SiC (P6_3mc, hexagonal), Al substituting for Si at the 90° Si-core basal Shockley partial, 4H polytype, Burgers vector 1/3⟨1-100⟩, line along ⟨11-20⟩, glide plane (0001), core structure: glide set, with the double-period reconstruction, one defect per 12.3 Å of line
functional: DFT-r2SCAN
Al nearest-neighbour distance at the dislocation core (q = -1): 2.02 Å
q_Löwdin(Al) at the dislocation core, defect charge q = -1: 0.83 e
lowest-energy site to core center distance (q = -1): 2.0 Å
ΔV/V (Voronoi) of its most favorable site in the clean core (q = -1): 8.1 %

Si (Fd-3m, cubic), aluminum interstitial at the Lomer edge dislocation, Burgers vector 1/2⟨110⟩, line along ⟨110⟩, glide plane (001), core structure: 5/7 ring, one defect per 15.4 Å of line
functional: DFT-r2SCAN
remark: the crystal between the cell's cores is strongly sheared
Al nearest-neighbour distance at the dislocation core (q = -1): 2.57 Å
q_Löwdin(Al) at the dislocation core, defect charge q = -1: 0.06 e
lowest-energy site to core center distance (q = -1): 2.9 Å
ΔV/V (Voronoi) of its most favorable site in the clean core (q = -1): 13.6 %